DFT results

## TiN (#216)
PET-OMat-S (machine-learned potential) results
bulk modulus K: 198 GPa
lab value: TiN (rock salt (B1), Fm-3m): bulk modulus = 288 GPa

## InNaO (#123)
SevenNet-0 (machine-learned potential) results
bulk modulus K: 43 GPa

## rock-salt SnS (Fm-3m)
DFT-LDA results
bulk modulus K: 67 GPa
lab value: SnS (alpha): bulk modulus = 36.6 GPa

## zinc-blende ZnO
DFT (PBEsol) results
bulk modulus K: 146 GPa
lab value: ZnO (hexagonal, P63mc): bulk modulus = 143 GPa (293 K, polycrystal average from single-crystal data)

## GaAl5P3As3 (#156)
PET-OMat-S (machine-learned potential) results
bulk modulus K: 72 GPa

## Hg3ZnSSe3 (#160), at the lattice parameters of Cd3ZnSSe3
PET-OMat-S (machine-learned potential) results
bulk modulus K: 51 GPa

## In8Te3Se3S2 (#156)
PET-OMat-S+D3(BJ) (machine-learned potential) results
bulk modulus K: 28 GPa

## NiPdAl2 (P21/m)
SevenNet-0 (machine-learned potential) results
bulk modulus K: 152 GPa

## HfTaC2 (#8)
PET-OMAD-S (machine-learned potential) results
bulk modulus K: 269 GPa

## TaTiGe2Si2 (#22)
DFT (PBE) results
bulk modulus K: 144 GPa

## Ti3VWC5 (#160)
PET-OMAD-S (machine-learned potential) results
bulk modulus K: 275 GPa

## AgAlCl4 (#112)
DFT (PBE) results
bulk modulus K: 8 GPa

## MgCdSn2O6 (#146)
MACE-MPA-0 (machine-learned potential) results
bulk modulus K: 134 GPa

## TlAlPAs (#156)
PET-OMAD-S (machine-learned potential) results
bulk modulus K: 60 GPa

## Zr4CN3 (#221)
DFT (PBE) results
bulk modulus K: 244 GPa

## NbMoN2 (#187)
SevenNet-0 (machine-learned potential) results
bulk modulus K: 306 GPa